| crystal | symmetry | case | lab value | method | remark | electron effective mass [m₀] |
|---|---|---|---|---|---|---|
| CTe2 | P42/mnm | - | - | GLLB-SC | - | 0.86 |
| TiSn2S4Se2 | C2/m | - | - | r2SCAN+rVV10 | doubtful: the gap is so narrow that the bands may be inverted | 0.94 |
| C₁₈H₁₀Cl₂O₂Se₂ | P-1 | pressure: 4 GPa | - | HSE06+D3 | doubtful | 4.30 |
| wolframite InTaO4 | P2/c | - | - | r2SCAN | - | 1.05 |
| CsMg₃CdAs₃ | Pmm2 | - | - | PBEsol | - | 0.34 |
| GaSiO₃ | P-31m | - | - | LAK | doubtful: the cell may not be fully relaxed | 0.40 |
| SrPbZn2O2S2 | P3m1 | - | - | vdW-DF3-opt2 | - | 0.27 |
| Ca₂MgSi₂S₇ | P-42₁m | - | - | PBEsol | - | 0.59 |
| Cs₂CuRhF₆ | Fm-3m | - | - | PBEsol | - | 1.20 |
| CdAt₂ | I-42d | - | - | HSE06 | - | 0.25 |
| Mg₃V₂O₈ | Cmce | - | - | r2SCAN | doubtful | 4.98 |
| MgPbZn₂Se₂S₂ | Cm | - | - | PBEsol | - | 0.23 |
| Ca₂ZnWO₆ | Fm-3m | - | - | PBEsol | doubtful | 1.71 |
| Nb₂SbO₇F | Cmmm | - | - | mBJ | - | 0.38 |
| CO2 | P42/mnm | - | - | TASK | - | 2.36 |
| C₄H₅BrN₂O | P-1 | pressure: 1 GPa | - | r2SCAN+D4 | doubtful | 3.17 |
| Mg₂SnSiAs₄ | I-4 | (100) plane strained biaxially by -1% | - | r2SCAN | - | 0.15 |
| Sn₂GeS₆ | P-3m1 | - | - | rev-vdW-DF2 | - | 0.49 |
| PbCl2-type CdF₂ | - | - | CdF2 (Fm-3m): electron mass = 0.4 m_e | BEEF-vdW | - | 0.36 |
| Fr₂NiF₆ | Fm-3m | (001) plane strained biaxially by -0.75% | - | BEEF-vdW | doubtful | 4.71 |
| Mg₂Cd₅Te₇ | R3m | (0001) plane strained biaxially by +1.5% | - | PBEsol | - | 0.08 |
| Li₃PSe₄ | I-42m | - | - | vdW-DF3-opt1 | - | 1.05 |
| Sn3Pt2S10 | P-3m1 | - | - | BEEF-vdW | - | 0.73 |
| Mg₂Pd₂TeSeO₁₂ | C2 | - | - | LDA | - | 2.05 |